Calculated properties

Calculations on F atom transfer from adsorbed SiFI2 to the Si-terminated Mo3Si(110) surface, leaving SiI2* with RPBE//rev-vdW-DF2 yield an intrinsic activation energy of the surface step, from the adsorbed reactant of 0.94 eV. Calculations on the elementary reaction TaNI3* + H* → TaNI2* + HI* on ε-TaN(10-11) with N termination with optB88-vdW//rev-vdW-DF2 (remark: this method puts whole depositions too far uphill) yield a Δ_rE for separately adsorbed species of 1.76 eV. Calculations on V_O defect in the interface region of a-ZrO2 on a-Al2O3 (1.8 Å deep in the a-ZrO2 layer measured from interface 1, bonded to 4 Zr) with HSE06 hybrid DFT (remark: one site in one model) yield a net spin magnetic moment in charge state 0 of 0.00 Bohr magnetons and a d_min(Zr–Zr) across the vacancy, q = 0 of 3.15 angstrom. Calculations on Mo(NH2)I2* dissociation to Mo(NH2)I* and I* on the Mo/N termination of β-Mo2N(001) with r²SCAN+rVV10//rev-vdW-DF2 (remark: the same calculation in rev-vdW-DF2 missed its lab check; the program warned about an electronic state) yield an intrinsic activation energy of the surface step, from the adsorbed reactant of 0.20 eV. With r²SCAN+rVV10, we obtain for Si(111), with one H on each top Si atom, after adsorbing 3.5 HCl per nm² (1.15 nm² cell) (remark: a rebuilt layer, which a real surface needn't reach) an average Bader atomic charge before the modification, for lifted surface Si bonded to 3 of the added Cl of 0.67 e and a mean Bader charge after the modification, lifted surface Si bonded to 3 Cl of the added atoms of 1.93 e. With PBEsol ΔSCF on r²SCAN geometries, we obtain for an O atom (bonded to 1 H at 0.97 Å, 1 Ti at 2.20 Å and 2 Hf at 2.33 to 2.35 Å; bonded to the added H; 2.1 Å into the amorphous HfO2 from the electrode's outer plane) at H on O's site (2.6 Å into the amorphous HfO2 from the electrode's outer plane) in a stack of TiN(001)/amorphous HfO2/TiN(001) with an excess of 5.2 O atoms nm⁻² (remark: atoms' shifts narrowly missed their lab check; one small model of the interface; the stack has a lower, rebuilt form; atoms move off their sites) an O 1s core-level shift (CLS) referenced to the same atom in the defect-free cell of 2.00 eV, an initial-state term of ΔE_B(O 1s) relative to the same atom in the defect-free model of 0.94 eV and a final-state contribution to the O 1s core-level shift relative to the same atom without the defect of 1.06 eV. With DD-RSH-CAM, we obtain for substitutional Si on the Be site in bromellite (beryllium monoxide) a Si–O nearest-neighbour bond length for charge +2 of 1.62 angstrom, a displacement of Si from the lattice site in charge state +2 of 0.02 angstrom, a Si–O nearest-neighbour bond length for charge 0 of 1.70 angstrom, a displacement of Si from the lattice site in charge state 0 of 0.38 angstrom, a Si–O nearest-neighbour bond length for charge -2 of 1.82 angstrom and a displacement of Si from the lattice site in charge state -2 of 0.51 angstrom. With RPBE//r²SCAN+rVV10, we obtain for a neutral N atom on Si's site in hydrogen-terminated 4H-SiC(000-1) surface (lateral cell size 0.98 nm²) (remark: r2SCAN+rVV10 missed its lab check; includes a rearrangement of the surface; the dopant has lost some of that site's bonds) a segregation energy from the sixth atomic layer to the second atomic layer (negative if favourable) of -0.84 eV and a segregation energy from the sixth atomic layer to the fourth atomic layer (negative if favourable) of -0.08 eV. Calculations on a Fe interstitial defect in beta-trisilicon tetranitride (charge -2, spin 1, about Cs symmetry, nucleus: N with 3 Si at 1.70 to 1.89 Å and 1 Fe at 2.37 Å, 2.37 Å from the atom with the most spin, mean of 2 alike) with HSE06 hybrid DFT yield an isotropic part of the nitrogen-14 hyperfine tensor of 1.45 MHz, a dipolar hyperfine coupling T of ¹⁴N (A∥ = A_iso + 2T) of 1.38 MHz, a C_Q(¹⁴N) of -1.69 MHz, a η of 0.33, a site spin magnetisation (Voronoi-cell integration) of 0.005 electrons and a N_s↑ − N_s↓ in the atom's PAW sphere of 0.001 electrons. Calculations on the intermediate in the aqueous cleavage of the Si-C bond of Si(OH)3-CH2SiH3 (a cluster model of SiC or SiCO) by two HF (3 further explicit waters, etchant at 1 mol/L, its parts already together, associative path; at this point: adduct) with B3LYP-D4/C-PCM yield a d(Si–C) for the bond to the leaving group of 1.873 angstrom, a length of the new Si-F bond of 1.747 angstrom and an angle between the newly bound group and the leaving group at the reaction center of 91 deg. With one-shot HSE06 on r²SCAN+rVV10 orbitals and geometries, we obtain for an unsupported 5-cation-layer ZrO2 (-111) slab cleaved from the monoclinic P21/c phase (-1.5% equibiaxial strain, adsorbate-free) (remark: not checked against measurements; the k-mesh can miss a band edge) an energy from the valence band maximum to the vacuum level (average of both surfaces) of 7.71 eV, a mean electron affinity of the two faces of 2.58 eV and a calculated E_gap (counting any surface states) of 5.14 eV. With DD-PBE0 on HSE06 geometries, we obtain for a vacancy of La in hexagonal La2O3 [P-3m1] (charge -2, spin 1/2, about Cs symmetry, nucleus: La with 8 O at 2.34 to 2.88 Å, 2.75 Å from the atom with the most spin) (remark: this charge is never the stable one; the state is in doubt; the isotropic part lacks core polarization) a ¹³⁹La isotropic hyperfine coupling constant of -21.5 MHz and an axial component T of the ¹³⁹La A-tensor (A∥ = a_iso + 2T) of -1.52 MHz. Calculations on substitutional Ni on the N site in tantalum heminitride [P-31m, no. 162] (lowest of the nonequivalent sites, elemental-reference or zero-vacancy-energy bounds for the rich limits, equilibrium with other compounds disregarded) with RPBE on r²SCAN geometries (remark: not checked against measurements) yield a defect formation energy of dissolved Ni, Ta-rich chemical potentials, bulk Ni reference of 2.40 eV and a defect formation energy of dissolved Ni, N-rich chemical potentials, bulk Ni reference of 4.75 eV. Calculations on the reaction Si-O + HF → Si-F + H-O of one molecule with one Si-O bond in low-k organosilicate glass (SiCOH) with a 2:3 CH3:Si ratio (Si27C18O45H54 supercell) (at a typical Si–O–Si linkage of 145°, breaking bond 1.63 Å, target Si bonded to 3 O and 1 C, leaving O to 2 Si) with r²SCAN+rVV10 (remark: this method missed its lab check on reaction energies; the glass is a bond-switching model) yield an energy of the product minus that of the free molecule plus the empty glass of -0.36 eV. With rev-vdW-DF2, we obtain for a 3-atom Ta cluster on bare AlN(10-10) (lowest form found, unreacted with the surface) (remark: the same calculation in r2SCAN+rVV10 missed its lab check; the flat form isn't level) an E/atom above the bulk metal of 2.33 eV and a per-atom atomization energy of the supported cluster, to free atoms and the bare surface of 5.92 eV. With CCSD(T)//ωB97X-D3(BJ), we obtain for the gas-phase dissociative electron attachment e⁻ + As(SiMe3)Cl2 → AsCl2⁻ + SiMe3 (remark: not checked against measurements; a ground state's spin is unsure) a minimum energy thermochemically required for the reaction at 0 K of 0.97 eV. Calculations on the gas-phase dissociative electron attachment e⁻ + RhCp(CO)(PF3) → RhCp(CO) + PF3⁻ with ωB97M-V//ωB97X-D3(BJ) (remark: not checked against measurements; a ground state's spin is unsure) yield a minimum energy thermochemically required for the reaction at 0 K of 2.64 eV. With ωB97X-D3(BJ), we obtain for gaseous MgCl(SMe)⁺ (doublet, cation of: chloro(methanethiolato)magnesium) a distance between Mg and Cl of 2.126 angstrom, a distance between Mg and S of 2.456 angstrom and an angle Cl-Mg-S of 166 deg. Calculations on an O atom (bonded to 1 In and 2 Ga; 2.59 Å from the defect) at an O vacancy holding one H (charge -1; as H on metal; the missing O was bonded to 3 In and 1 Ga; nearest metals Ga at 2.0 Å, In at 2.3 Å, In at 2.3 Å, In at 2.8 Å and Zn at 3.5 Å) in amorphous In-Ga-Zn oxide (In:Ga:Zn = 3:2:1) with LAK on r²SCAN geometries (remark: such values missed their lab check; a learned potential made the glass; it may ionize in a larger cell; metals trap two of the electrons, and in HSE06 such forms are almost never as stable as charge +1; includes a lasting rearrangement of the glass; the sign means little, as η is near 1) yield a C_Q(¹⁷O) of -4.29 MHz. With HSE06 hybrid DFT, we obtain for a Si atom (bonded to 4 O at 1.62 to 1.64 Å; 5.5 Å into the amorphous SiO2 from the interface) in a stack of SiO2 on Si3N4 (model 2) (remark: one small model of the interface) a ground-state IAO charge of Si of 1.85 e. Calculations on the gas-phase dissociative electron attachment e⁻ + TaH2F2 → TaH2F⁻ + F with PBE0-D3(BJ)//ωB97X-D3(BJ) (remark: not checked against measurements; a ground state's spin is unsure) yield a minimum energy thermochemically required for the reaction at 0 K of 5.81 eV. With PBEsol on HSE06 geometries, we obtain for a complex of a Ga monovacancy and a H interstitial defect in zinc-blende gallium monoarsenide [F-43m, no. 216] (charge -1, spin 1/2, about Cs symmetry, nucleus: As with 4 Ga at 2.45 to 2.47 Å, 4.15 Å from the atom with the most spin, mean of 2 alike) (remark: probably depends on the cell's size; rough, as it's sensitive to the k-mesh) an arsenic-75 quadrupolar coupling constant C_Q of 9.79 MHz. With ωB97M-V without VV10//ωB97X-D3(BJ), we obtain for gaseous S(O)H (name: hydridooxosulfur) (remark: not checked against measurements) an electronic contribution to the mean static polarizability of 3.84 Å^3. With ωB97M-V/SMD//B3LYP-D4, we obtain for the aqueous cleavage of the Si-O bond of Si(CH2SiH3)(OH)2-OSiH3 (a cluster model of a low-k film or a silane's monolayer) by HF2⁻ (associative pathway, 3 additional explicit waters, etchant concentration 1 mol/L) (remark: this method missed its lab check) an electronic energy of the post-reactive complex measured from the reactants at infinite separation of -53.4 kJ/mol. Calculations on the etch step *NbF2 + *F → NbF3(g) (the Nb is an adatom, and takes F from the terrace) on Nb(110) at a terrace loading of 7.3 F/nm² (A = 1.23 nm² per surface cell) with transition-state theory on RPBE//r²SCAN+rVV10 (remark: not checked against measurements; the products lie above the transition state) yield a log10 of the rate constant of the barrier-crossing step at 25 °C, with k in s⁻¹ of 2.4, a log10 of the rate constant of the barrier-crossing step at 250 °C, with k in s⁻¹ of 6.9 and a log10 of the rate constant of the barrier-crossing step at 600 °C, with k in s⁻¹ of 9.4. With ωB97M-V//ωB97X-D3(BJ), we obtain for the dipolar dissociation (DD) channel e⁻ + MoCl2Br2 → Cl⁻ + [MoClBr2]⁺ + e⁻ (gas phase) (remark: not checked against measurements) a minimum energy thermochemically required for the reaction at 0 K of 8.66 eV. Calculations on transfer of the cyclic CCHCHCHCHCH ligand from adsorbed Mo(cyclo[CCHCHCHCHCH])(CO)3 to the Mo(110) surface, giving Mo(CO)3* and cyclo[CCHCHCHCHCH]* with RPBE//rev-vdW-DF2 yield an intrinsic activation energy of the surface step, from the adsorbed reactant of 0.76 eV. With optB88-vdW//rev-vdW-DF2, we obtain for cyclo[C(CH(CH3)2)CHCHC(CH3)(O)CHCH] adsorbed on Ru(10-11) (remark: the same calculation in rev-vdW-DF2 missed its lab check) a formation energy w.r.t. CH4(g) + H2O(g) + H2(g) of 6.12 eV. Calculations on a Ga atom (bonded to 5 O at 1.83 to 2.18 Å) in a-In–Ga–Zn–O with cation ratio In:Ga:Zn = 1:4:1 (undefected host, quenched structure no. 1) with r2SCAN meta-GGA (remark: such values missed their lab check; a learned potential made the glass) yield a ⁷¹Ga NMR quadrupolar coupling parameter C_Q of -24.2 MHz and a quadrupole asymmetry parameter η of 0.88. Calculations on layered hexagonal AlN alloyed with Ca and Hf (16.7% and 16.7% of the cation sublattice, respectively), flat layers imposed (fully relaxed Al32Ca8Hf8N48 supercell, one special quasi-random structure) with r²SCAN+rVV10 yield a mean atomic charge of Al from Bader analysis of 2.50 e, a mean atomic charge of Ca from Bader analysis of 1.40 e, a mean atomic charge of Hf from Bader analysis of 2.34 e and a mean atomic charge of N from Bader analysis of -2.29 e. Calculations on gaseous GaMe(OtBu)⁺ (singlet, cation of: (tert-butoxo)(methyl)gallium) with ωB97X-D3(BJ) yield a zero point energy (ZPE) of 4.427 eV. Calculations on the reaction Ir(EtCp)(cod)* → Ir(cyclo[CCH2CH2CHCHCH2CH2CH])(EtCp)* + H* on Ir(111) precovered with 7.4 O per nm² (1.61 nm² cell, cod: 1,5-cyclooctadiene) with harmonic transition-state theory on RPBE//rev-vdW-DF2 (remark: includes a transfer of charge that depends on the cell, and is probably overstated; may be too fast, as any rise to the separated fragments isn't counted; the reactant is unbound in this method, so this means little) yield a log₁₀ of the forward rate constant k_f (s⁻¹) at 200 °C of -4.7, a log₁₀ of the forward rate constant k_f (s⁻¹) at 300 °C of -1.6 and a log₁₀ of the forward rate constant k_f (s⁻¹) at 400 °C of 0.6.